Calculated properties

| crystal | symmetry | theory | density of states within about 0.2 eV of the Fermi energy [states/eV per atom] | average Fermi velocity [10⁵ m/s] |
|---|---|---|---|---|
| TiWGe | R3m, #160 | PBE | 1.006 | 2.973 |